1. Pt2B (P63/mmc), Ta substituting for Pt, 1 in 16: DFT (LDA) (remark: doubtful: it includes the strain energy of another functional's geometry) substitution energy -0.28 eV